rev-vdW-DF2 run on SnCuRhTi (space group F-43m), V_Cu^{0}, vs. pure elements, 32 atoms/cell (remark: doubtful: it includes the strain energy of another functional's geometry) finished: formation energy = -0.2 eV
PET-OMat-S (machine-learned potential) run on Ag2Ba2Se3 (space group P-1), V_Ag^{0} (site 2 of 2), vs. pure elements, 28 atoms/cell finished: formation energy = 0.4 eV
optPBE-vdW run on PtSrSb (space group P-6m2), V_Sb^{0}, vs. pure elements, 24 atoms/cell finished: formation energy = 2.6 eV
MACE-MPA-0 (machine-learned potential) run on MgY4Te5 (space group I4/m), neutral Y vacancy, 30-atom cell, from the pure elements finished: formation energy = 0.4 eV
DFT-r2SCAN run on NiSe2V2O10 (space group P-1), Ni_i^{0}, vs. pure elements, 30 atoms/cell finished: formation energy = 0.4 eV
optB88-vdW run on SnHgRbCs (space group Amm2), V_Cs^{0}, vs. pure elements, 32 atoms/cell (remark: doubtful: it includes the strain energy of another functional's geometry) finished: formation energy = 1.7 eV
PET-OMAD-S (machine-learned potential) run on La5In3 (space group C2/c), neutral In vacancy (next to 2 In and 8 La), 32-atom cell, La-rich finished: formation energy = 0.5 eV
DFT-HSE06 run on UCaO4 (space group R-3m), neutral Ca vacancy, 24-atom cell, from the pure elements (remark: doubtful: it includes the strain energy of another functional's geometry) finished: formation energy = 10.9 eV
DFT-PBEsol run on GaCo2Hf (space group Fm-3m), Co_Ga^{0}, vs. pure elements, 32 atoms/cell finished: formation energy = 2.0 eV
DFT-r2SCAN run on Sn2MgO5 (space group Cmc21), V_O^{0} (site 4 of 5), vs. pure elements, 32 atoms/cell finished: formation energy = 4.2 eV
DFT-HSE06 run on SnInMg14 (space group P4/mmm), N_i^{0}, vs. pure elements, 32 atoms/cell (remark: doubtful: it includes the strain energy of another functional's geometry) finished: formation energy = -1.3 eV
PET-OMat-S (machine-learned potential) run on SnTiZrS6 (space group P3m1), H_i^{0}, vs. pure elements, 36 atoms/cell (remark: doubtful: it includes the strain energy of another functional's geometry) finished: formation energy = 1.4 eV
r2SCAN+D3(BJ)-ATM run on ZnAg14Au (space group Amm2), Zn_Ag^{0} (site 1 of 7), vs. pure elements, 32 atoms/cell finished: formation energy = 0.0 eV
optB86b-vdW run on Ti6Ir7Al16 (space group Fm-3m), neutral Ti vacancy, 29-atom cell, from the pure elements (remark: doubtful: it includes the strain energy of another functional's geometry) finished: formation energy = 2.5 eV
DFT-HSE06 run on YScAuAg (space group F-43m), neutral Sc vacancy, 32-atom cell, from the pure elements (remark: doubtful: it includes the strain energy of another functional's geometry) finished: formation energy = 1.7 eV
PET-OMAD-S (machine-learned potential) run on TaZr3S8 (space group R-3m), V_S^{0} (next to 1 Ta and 2 Zr), vs. pure elements, 24 atoms/cell (remark: doubtful: it includes the strain energy of another functional's geometry) finished: formation energy = 3.5 eV